At the BEEF-vdW on rescaled rev-vdW-DF2 geometries level, substitutional Zr on one Si site 3.2 Å below the Si-terminated Mo3Si(110) surface (remark: the same calculation in rev-vdW-DF2 missed its lab check on pure metals) shows a substitution energy of Zr for Si relative to bulk Zr and bulk Si of 2.23 eV.

At the DD-r2SCAN level, substitutional Tc on the Al site in wurtzite AlN in #186 (net spin 2 μB at charge +2 and 1 μB at charge +1) (remark: such barriers missed their lab check, and real ones can be far lower) shows a classical barrier for hole capture at charge state +1 (configuration-coordinate diagram) of 1.09 eV and a hole capture barrier from Marcus theory (initial charge state +1) of 0.93 eV.

At the PBEsol on r2SCAN geometries level, an extra Y atom in H-free amorphous silicon oxycarbide with 9% C (charge +1, mean over cells) (remark: not checked against measurements; the glass is a bond-switching model; charge or spin leaves the guest in some cells; an electronic state is unsure; a lower path may be missing) shows a migration barrier over 10 Å from the lowest-energy site of 3.30 eV.

According to PBEsol + Landauer transport, grain-boundary Sc in bcc Mo (Σ5 (001) twist) (substituting for Mo, 2.01 solute atoms per nm²) (remark: the same calculation in r2SCAN missed its lab check on pure metals' clean boundaries; may not be converged) has an additional specific resistance due to the solute of 0.13 fΩ m², an area-normalized resistance of 1.20 fΩ m², an average electron reflection coefficient of 60.4 % and a specific Landauer conductance (per unit area) of 0.5046 ×10¹⁵ S/m².

According to DD-PBE0 on r2SCAN+rVV10 geometries, SrZrO3 perovskite (2 Ga_Zr + 1 O vacancy per 8 f.u.) (lowest arrangement found, stress-free, space group Amm2) (remark: not checked against measurements) has a calculated band gap of 5.15 eV.

At the r2SCAN with half a core hole level, an O atom (neighbours Ga at 1.83 Å (which has 4 O), Zn at 1.95 Å (4 O), Zn at 2.04 Å (4 O), Zn at 2.10 Å (5 O)) in amorphous GaZnO_x (Ga/Zn = 1/5) (defect-free, quenched sample 2, 1 eV broadening, energy scale calibrated to ZnO's measured peak) (remark: such values missed their lab check; a learned potential made the glass) shows a location of the 5th of 5 maxima in the O K-edge absorption cross-section of 545.7 eV.

At the CCSD(T)//ωB97X-D3(BJ) level, the gas-phase dissociation SiMe3(nBu) → SiMe2(nBu) + CH3 (remark: not checked against measurements) shows a dissociation energy at 0 K of 3.96 eV.

At the HSE level, a complex of substitutional F on the O site and antisite Si on the Hf sublattice in hafnon (HfSiO4) (charge +2, spin 1/2, about C1 symmetry, nucleus: F with 1 Si at 1.64 Å and 1 Hf at 2.47 Å, part of the defect, 2.82 Å from the atom with the most spin) (remark: in a test radical the isotropic part was over 25% off the all-electron value) shows a ¹⁹F principal hyperfine coupling constant (smallest in magnitude) of -3.03 MHz, a middle-magnitude ¹⁹F HFC tensor principal component of -11.0 MHz, a ¹⁹F hyperfine A-tensor eigenvalue with the largest absolute value of -11.4 MHz and a core-electron contribution A1c to the ¹⁹F Fermi contact term of -0.12 MHz.

At the r2SCAN with half a core hole level, an O atom (neighbours Ga at 1.91 Å (which has 4 O), Zn at 1.94 Å (4 O), Zn at 1.99 Å (3 O), Zn at 2.13 Å (4 O); 2.28 Å from the defect) at an O vacancy (charge +2; the missing O was bonded to 1 Ga and 3 Zn; nearest metals Zn at 2.2 Å, Zn at 2.3 Å, Zn at 2.3 Å, Ga at 2.7 Å and Zn at 3.2 Å) in amorphous In-Ga-Zn oxide (In:Ga:Zn = 1:1:2) (1 eV broadening, energy scale calibrated to ZnO's measured peak) (remark: not checked against measurements; a learned potential made the glass) shows an oxygen K-edge photoabsorption cross section at peak 1 of 3 of 1.14 Mb, an O K-edge absorption cross section at the 2nd of 3 peaks of 0.71 Mb and a σ_peak (O K-edge XAS, peak 3 of 3) of 0.42 Mb.

According to DD-PBE0 on HSE06 geometries, a complex of substitutional O on the As site and substitutional Sn on the Ga site in zinc-blende GaAs (charge +1, spin 1/2, about C3v symmetry, nucleus: As with 4 Ga at 2.45 to 2.46 Å, 6.26 Å from the atom with the most spin, mean of 3 alike) (remark: this charge is never the stable one) has a ⁷⁵As NQCC of 7.47 MHz and a Voronoi spin population of the atom of 0.022 electrons.

According to r²SCAN, Ge3N4 in #176 (β-Si3N4-type structure, in shear on (0001) along [-12-10], other stresses relaxed) has a ΔV/V0 at shear strain γ = 1.4% of 0.0 %, a ΔV/V0 at shear strain γ = 3.5% of 0.0 %, a ΔV/V0 at shear strain γ = 7% of -0.2 %, a ΔV/V0 at shear strain γ = 10.5% of -0.4 %, a ΔV/V0 at shear strain γ = 14% of -0.7 % and a ΔV/V0 at shear strain γ = 17.5% of -1.2 %.

At the HSE level, substitutional Gd on the Cd site in Mg3CdTe4 in #215 (an ordered alloy, with the pure elements as reservoirs) (remark: the guest's 4f shell is frozen; not checked against measurements) shows a defect formation energy with EF halfway between the VBM and CBM of -1.55 eV, a lowest-formation-energy charge state at midgap of 1 e and a formation energy (charge +1, Fermi level at VBM) of -2.93 eV.

According to r2SCAN with a full core hole, an O atom (neighbours Ga at 1.84 Å (which has 4 O), Ga at 1.98 Å (3 O), In at 2.22 Å (6 O); 3.14 Å from the defect) at an O vacancy (charge 0; the missing O was bonded to 1 In and 2 Ga; nearest metals In at 1.8 Å, Ga at 1.8 Å, Ga at 3.0 Å, Ga at 3.1 Å and Ga at 3.5 Å) in amorphous In-Ga oxide (In:Ga = 1:5) (1 eV broadening, energy scale calibrated to ZnO's measured peak) (remark: such values missed their lab check; a learned potential made the glass) has a photon energy at which the O K-edge absorption cross section first reaches 0.25 Mb of 531.64 eV, a center of gravity of the O K-edge absorption from 528 to 548 eV of 538.61 eV, an O K-edge NEXAFS peak position (1st of 3) of 534.8 eV, an O K-edge photoabsorption peak location (no. 2 of 3) of 537.9 eV and a hν at O K-edge XAS peak 3 of 3 of 544.6 eV.

According to LAK on r2SCAN geometries, a Zn atom (bonded to 5 O; 3.52 Å from the defect) at an O vacancy holding one H (charge -1; as H on metal; the missing O was bonded to 1 Ga and 2 Zn; nearest metals Zn at 1.2 Å, Zn at 1.8 Å, Ga at 1.9 Å, Zn at 3.3 Å and Ga at 3.8 Å) in amorphous InGaZnO4 of low density (5.53 g/cm³) (remark: such values missed their lab check; a learned potential made the glass; it may ionize in a larger cell; metals trap two of the electrons, and in HSE06 such forms are almost never as stable as charge +1) has a zinc-67 quadrupolar coupling C_Q of 8.4 MHz.

At the PBEsol on r2SCAN geometries level, K on Ti's site in RuTi in Pm-3m (remark: not checked against measurements; may not be converged with the cell's size) shows a solution energy of K relative to bulk K and bulk Ti of 6.61 eV.

At the DLPNO-CCSD(T)/CBS//B3LYP-D4 plus ωB97M-V/SMD solvation with no outer waters and a literature proton hydration energy level, the loss of H⁺ from [Cd(CH2N5)(H2O)5]⁺ to give [Cd(CH2N5)(OH)(H2O)4] in water (ligand, in any protonation state: 5-aminotetrazolate) (remark: the same calculation in ωB97M-V/SMD missed its lab check; the method's mean absolute error on like measurements is 4.4 log units) shows a negative base-10 logarithm of the acid dissociation constant at 25 °C of 10.4.

At the optB86b-vdW on r2SCAN geometries level, Rh impurity in VN in #187 (rich limits set by the pure elements or spontaneous vacancies, ignoring other compounds) (remark: the same calculation in r2SCAN missed its lab check; may not be converged with the cell's size; this route is in doubt) shows an equilibrium activation energy Q for diffusion via N vacancies in the V-rich limit, measured from its lowest-energy site of 5.56 eV and a Q (V_N mechanism, equilibrium, N-rich, from the most stable site) of 13.76 eV.

At the HSE06 on r2SCAN+rVV10 geometries level, GaN, layered hexagonal, buckling suppressed by constraint, cation-site dopants Ca (8.33%) and Zr (8.33%) (clamped to the wurtzite phase's (0001) plane at 0% biaxial strain, one quasi-random Ga40Ca4Zr4N48 cell) (remark: not checked against measurements) shows an anion-aligned VBM shift from the wurtzite film of 0.40 eV and an energy of the lowest unoccupied state measured from the wurtzite film's, with the anions as the common reference of 0.19 eV.

According to RPBE on r2SCAN geometries, K impurity in Al in #225 (remark: the same calculation in r2SCAN missed its lab check on differences between solutes) has an activation energy for vacancy-mediated diffusion at equilibrium, referenced to the most stable site of 0.62 eV.

According to ωB97X-D3(BJ), the CpRu(CO)2(C2H5) + CH3CH2OH gas-phase protolysis to Ru(CH3CH2O)(C2H5)(CO)2 + CpH has a bond length r(Ru–C) (reactant 1, reacting bond) of 2.25 Å, a Mayer bond order (MBO) of the reactive Ru–C bond in the first reactant of 1.82, a Hirshfeld atomic charge on ruthenium in reactant 1 of 0.33 e, a second reactant's reacting H–O bond length of 0.96 Å and a Mayer bond order (MBO) of the reactive H–O bond in the second reactant of 0.98.

According to HSE06-D3(BJ)//r2SCAN+rVV10, the reaction O-Ga(NMe2)2* + H2O → O-Ga(NMe2)(OH)* + HNMe2 (co-reactant's ligand exchange; following O-H* + Ga(NMe2)3 → O-Ga(NMe2)2* + HNMe2; the grafted Ga is bonded to one O and one OH of the surface) on hydroxylated rutile SnO2 (110) surface with terminal and bridging OH densities of 4.7 and 4.7 nm⁻² respectively (1.29 nm² cell) (remark: r2SCAN+rVV10 missed its lab check on barriers; a barrierless path may exist; sensitive to the slab's thickness; the path ends above the lowest product, and the step's own rise may be far lower; the reference surface relaxed to a lower form; the starting surface has a lower form; the surface rearranged as it relaxed) has an energetic span δE, max(Ej − Ei) with state j after state i, desorption included of 1.95 eV.

According to PBEsol with a finer k-mesh on r2SCAN+rVV10 geometries, a Pca2_1 Hf0.5Zr0.5O2(111) ferroelectric capacitor with Pt(111) electrodes under short-circuit boundary conditions (6 cation planes thick, ordered alloy, fcc Pt strained to fit the film, abrupt single-domain model, polarization counted from cubic fluorite, with 1/2 N added for each outermost cation at its top interface, at the top electrode) (remark: the same calculation in r2SCAN+rVV10 missed its lab check; an electrode reconstructed; includes any change in the interface's bonding) has an electron barrier change ΔΦn upon polarization switching (away from the electrode minus toward it) of 0.69 eV.

At the GGA-PBEsol level, the band of the bend of CH bonded to two C and Cu (mixed with the bend of CH bonded to two C; the 3rd highest in wavenumber of 8 such; 2 modes per cell) at the reacting site after the step RuCp2 → Ru(C5H5)* + C5H5* on bare Cu(111) (0.9 nm² cell) (remark: such values missed their lab check in r2SCAN+rVV10; the product may have lower forms) shows an intensity-weighted average harmonic wavenumber of 1016 cm-1.

At the detailed balance with unit sticking on rev-vdW-DF2 level, adsorbed HF on Al/Ru-terminated RuAl(110) (remark: this method missed its lab check on binding energies) shows a log10(k_des/s⁻¹) at 200 °C of 11.3, a log10(k_des/s⁻¹) at 300 °C of 11.7 and a log10(k_des/s⁻¹) at 400 °C of 11.9.

According to r2SCAN+rVV10 on rescaled r2SCAN geometries, the F–vacancy complex in Re in #194 (remark: not checked against measurements) has a common logarithm of the vacancy content per matrix atom that puts half of the F in F–vacancy complexes at 100 °C of -49.4, a common logarithm of the vacancy content per matrix atom that puts half of the F in F–vacancy complexes at 400 °C of -27.6 and a common logarithm of the vacancy content per matrix atom that puts half of the F in F–vacancy complexes at 800 °C of -17.5.

At the r2SCAN+rVV10 level, the band of the N-H stretch of hydrogen-bonded NH bonded to two Si (one mode per cell) at the reacting site after the step Ru(dmbd)(CO)3 → Ru(dmbd)(CO)2* + CO (dmbd = 2,3-dimethylbutadiene) on β-Si3N4(0001) with 6.0 NH2 and 6.0 NH per nm² (1.5 nm² cell) (remark: such values missed their lab check in r2SCAN+rVV10; the product may have lower forms) shows a harmonic vibrational frequency of 3522 cm-1 and a harmonic wavenumber ν̃ of the deuterated analogue (D instead of H) of 2573 cm-1.

At the r²SCAN level, a W interstitial defect in B-Nb2O5 (remark: the guest may have taken a host atom's site) shows a shortest W–O separation, defect charge +6 of 1.84 Å and a shortest W–O separation, defect charge +4 of 1.83 Å.

According to r2SCAN molecular dynamics, one impact of a neutral 35 eV Ar atom on GaN(0001), with three Cl for every four top Ga atoms (incident along the normal, on a line that passes 1.42 Å from Cl 1.8 Å above the top and 0.16 Å from Ga 0.1 Å below the top, slab at 0 K) (remark: one trajectory, not a mean) has an Ar projectile depth at deepest penetration (from the topmost host atom, positive downward) of -0.86 Å, a closest approach d_min of the incident particle to any Cl atom of 1.83 Å, a closest approach d_min of the incident particle to any Ga atom of 1.65 Å and a closest approach d_min of the incident particle to any N atom of 1.93 Å.

According to GGA-PBEsol, the band of the antisymmetric N-C stretch of CH3 bonded to N (mixed with the rock of CH3 bonded to N; the 2nd highest in wavenumber of 3 such; one mode per cell) at the reacting site after the step HfCp(NMe2)3 → Hf(C5H5)(NMe2)2* + NMe2* on p(2×2) asymmetric-dimer phase of bare Si(100) (1.2 nm² cell) (remark: the product may have lower forms) has a d_avg of the bonds involved in the stretching mode of 1.447 Å.

According to r2SCAN+rVV10, the band of the antisymmetric deformation of CH3 bonded to Pt (4 modes per cell) at the reacting site after the step Pt(MeCp)Me3 → Pt(MeCp)Me2* + Me* on Ru(0001) with hcp-site O at one-quarter-monolayer coverage in a (2×2) arrangement (1.0 nm² cell) (remark: not checked against measurements; the product may have lower forms) has an IR intensity per cell with the field normal to the surface of 2.6 km/mol.

At the r2SCAN+rVV10 level, ferroelectric t-KNbO3(001) (P4mm) between (001)-oriented iridium plates with no voltage across them (16 cation planes thick, ending in NbO2 below and KO above, fcc Ir strained to fit the film, abrupt single-domain model, polarized toward the top interface, reached by spontaneous reversal from the opposite polarity, planes counted from the interface that the polarization points away from) (remark: not checked against measurements) shows an average cation Bader charge in cation layer 1 of 2.56 e, an average cation Bader charge in cation layer 2 of 0.83 e, an average cation Bader charge in cation layer 3 of 2.85 e, an average cation Bader charge in cation layer 4 of 0.83 e, an average cation Bader charge in cation layer 5 of 2.85 e and an average cation Bader charge in cation layer 6 of 0.83 e.

At the HSE06 on r2SCAN geometries level, an O atom (bonded to 2 In, 1 Ga and 1 Zn; 2.87 Å from the defect) at an O vacancy (charge +2; the missing O was bonded to 2 In, 1 Ga and 1 Zn; nearest metals In at 2.3 Å, Zn at 2.3 Å, In at 2.9 Å, Ga at 2.9 Å and Ga at 3.4 Å) in amorphous In-Ga-Zn oxide (In:Ga:Zn = 2:3:1) (remark: such values missed their lab check; a learned potential made the glass) shows an oxygen-17 quadrupolar coupling C_Q of 3.39 MHz.